DFT results

clean α-Al2O3(0001) surface, ordered monolayer of the sulfonic acid C18H38O3S (R-SO3H → RSO3* + H*, R = octadecyl, H* on a surface anion), 2.56 molecules per nm², 1 per cell by r2SCAN+rVV10 on rev-vdW-DF2 geometries (remark: not checked against measurements) -> SAM formation energy per molecule vs the unfunctionalized surface and gas-phase precursor (negative if exothermic) -4.33 eV
unmodified AlN (10-10) surface, ordered monolayer of the thiol C8H18S (R-SH → RS* + H*, R = octyl, H* on a surface anion), 4.32 molecules per nm², 2 per cell by r2SCAN+rVV10 on rev-vdW-DF2 geometries (remark: not checked against measurements) -> SAM formation energy per molecule vs the unfunctionalized surface and gas-phase precursor (negative if exothermic) -3.68 eV
clean Rh(111) single-crystal surface, ordered monolayer of the thiol C18H38S (R-SH → RS* + ½ H2, R = octadecyl), 4.02 molecules per nm², 1 per cell by rev-vdW-DF2 (remark: not checked against measurements) -> SAM formation energy per molecule vs the unfunctionalized surface and gas-phase precursor (negative if exothermic) -3.50 eV, reaction energy per unit area relative to the uncoated surface and gas-phase molecules (negative = favorable) -14.1 eV/nm², substrate workfunction (WF) before SAM deposition 5.49 eV
clean monoclinic ZrO2(-111), ordered monolayer of the phosphonic acid C8H19O3P (R-PO(OH)2 → RPO3H* + H*, R = octyl, H* on a surface anion), 4.51 molecules per nm², 2 per cell by r2SCAN+rVV10 on rev-vdW-DF2 geometries (remark: not checked against measurements; a proton has passed between the heads, so the equation gives their average form) -> SAM formation energy per molecule vs the unfunctionalized surface and gas-phase precursor (negative if exothermic) -3.36 eV
clean Ta(110) single-crystal surface, ordered monolayer of the thiol C12H26S (R-SH → RS* + ½ H2, R = dodecyl), 4.35 molecules per nm², 1 per cell by rev-vdW-DF2 (remark: not checked against measurements) -> SAM formation energy per molecule vs the unfunctionalized surface and gas-phase precursor (negative if exothermic) -3.68 eV, reaction energy per unit area relative to the uncoated surface and gas-phase molecules (negative = favorable) -16.0 eV/nm², substrate workfunction (WF) before SAM deposition 4.98 eV
clean Ru(0001) single-crystal surface, ordered monolayer of the sulfonic acid C4H10O3S (R-SO3H → RSO3* + ½ H2, R = butyl), 3.17 molecules per nm², 1 per cell by optB88-vdW on rev-vdW-DF2 geometries (remark: not checked against measurements) -> SAM formation energy per molecule vs the unfunctionalized surface and gas-phase precursor (negative if exothermic) -2.24 eV
clean Co(0001) single-crystal surface, ordered monolayer of the sulfonic acid C4H10O3S (R-SO3H → RSO3* + ½ H2, R = butyl), 3.81 molecules per nm², 1 per cell by optB88-vdW on rev-vdW-DF2 geometries (remark: not checked against measurements) -> SAM formation energy per molecule vs the unfunctionalized surface and gas-phase precursor (negative if exothermic) -1.76 eV
silanol-terminated (101) alpha-cristobalite SiO2 with 4.9 Q³ Si-OH sites per nm², ordered monolayer of the silanetriol C11H24O3Si (O-H* + R-Si(OH)3 → O-Si(OH)2R* + H2O, R = undec-10-enyl), 4.9 molecules per nm², 2 per cell by r2SCAN+rVV10 on rev-vdW-DF2 geometries (remark: not checked against measurements; the silanes aren't cross-linked) -> SAM formation energy per molecule vs the unfunctionalized surface and gas-phase precursor (negative if exothermic) -1.49 eV
clean monoclinic WO3(001), ordered monolayer of the thiol C12H10S (R-SH → RS* + H*, R = biphenyl-4-yl, H* on a surface anion), 1.84 molecules per nm², 1 per cell by rev-vdW-DF2 (remark: not checked against measurements; protons moved, so the layer isn't quite the equation's product) -> SAM formation energy per molecule vs the unfunctionalized surface and gas-phase precursor (negative if exothermic) -1.29 eV, reaction energy per unit area relative to the uncoated surface and gas-phase molecules (negative = favorable) -2.4 eV/nm²
unmodified Cu2O (111) surface, ordered monolayer of the carboxylic acid C19H38O2 (R-COOH → RCOO* + H*, R = octadecyl, H* on a surface anion), 4.84 molecules per nm², 3 per cell by BEEF-vdW on rev-vdW-DF2 geometries (remark: not checked against measurements; a non-stoichiometric surface may be more stable; not every molecule is bonded to the surface; protons moved, so the layer isn't quite the equation's product; includes a rearrangement of the surface) -> SAM formation energy per molecule vs the unfunctionalized surface and gas-phase precursor (negative if exothermic) -2.06 eV
bare Mo(110), ordered monolayer of the carboxylic acid C9H18O2 (R-COOH → RCOO* + ½ H2, R = octyl), 4.09 molecules per nm², 2 per cell by optB88-vdW on rev-vdW-DF2 geometries (remark: not checked against measurements; a carboxylate has bent over, and binds through its carbon too) -> SAM formation energy per molecule vs the unfunctionalized surface and gas-phase precursor (negative if exothermic) -3.20 eV
bare anatase TiO2(101), ordered monolayer of the amine C6H7N (R-NH2 → RNH2*, R = phenyl), 5.17 molecules per nm², 2 per cell by optB88-vdW on rev-vdW-DF2 geometries (remark: not checked against measurements) -> SAM formation energy per molecule vs the unfunctionalized surface and gas-phase precursor (negative if exothermic) -1.24 eV
clean W(110) single-crystal surface, ordered monolayer of the thiol C6H6S (R-SH → RS* + ½ H2, R = phenyl), 4.72 molecules per nm², 2 per cell by optB88-vdW on rev-vdW-DF2 geometries (remark: not checked against measurements) -> SAM formation energy per molecule vs the unfunctionalized surface and gas-phase precursor (negative if exothermic) -2.74 eV
clean Cu(111) single-crystal surface, ordered monolayer of the sulfonic acid C18H38O3S (R-SO3H → RSO3* + ½ H2, R = octadecyl), 3.64 molecules per nm², 1 per cell by BEEF-vdW on rev-vdW-DF2 geometries (remark: not checked against measurements) -> SAM formation energy per molecule vs the unfunctionalized surface and gas-phase precursor (negative if exothermic) -1.59 eV, substrate workfunction (WF) before SAM deposition 4.98 eV
clean Au(111) single-crystal surface, ordered monolayer of the phosphonic acid C8H19O3P (R-PO(OH)2 → RPO3H* + ½ H2, R = octyl), 3.43 molecules per nm², 1 per cell by optB88-vdW on rev-vdW-DF2 geometries (remark: not checked against measurements; without the herringbone reconstruction) -> SAM formation energy per molecule vs the unfunctionalized surface and gas-phase precursor (negative if exothermic) -1.35 eV
unmodified TiN (100) surface, ordered monolayer of the thiol C10H5F17S (R-SH → RS* + ½ H2, R = 1H,1H,2H,2H-perfluorodecyl), 2.8 molecules per nm², 1 per cell by optB88-vdW on rev-vdW-DF2 geometries (remark: not checked against measurements) -> SAM formation energy per molecule vs the unfunctionalized surface and gas-phase precursor (negative if exothermic) -2.42 eV
clean monoclinic HfO2(-111), ordered monolayer of the carboxylic acid C13H26O2 (R-COOH → RCOO* + H*, R = dodecyl, H* on a surface anion), 4.58 molecules per nm², 2 per cell by optB88-vdW on rev-vdW-DF2 geometries (remark: not checked against measurements) -> SAM formation energy per molecule vs the unfunctionalized surface and gas-phase precursor (negative if exothermic) -3.49 eV
(0001) surface of β-Si3N4 with OH and NH coverages of 6.0 and 6.0 nm⁻², ordered monolayer of the silanetriol C2H8O3Si (O-H* + R-Si(OH)3 → O-Si(OH)2R* + H2O, R = ethyl), 4 molecules per nm², 2 per cell by rev-vdW-DF2 (remark: not checked against measurements; the silanes aren't cross-linked) -> SAM formation energy per molecule vs the unfunctionalized surface and gas-phase precursor (negative if exothermic) -0.65 eV, reaction energy per unit area relative to the uncoated surface and gas-phase molecules (negative = favorable) -2.6 eV/nm²
clean Ag(111) single-crystal surface, ordered monolayer of the thiol C2H6S (R-SH → RS* + ½ H2, R = ethyl), 5.56 molecules per nm², 2 per cell by r2SCAN+rVV10 on rev-vdW-DF2 geometries (remark: not checked against measurements; without the metal adatoms that real thiolates bind) -> SAM formation energy per molecule vs the unfunctionalized surface and gas-phase precursor (negative if exothermic) -0.87 eV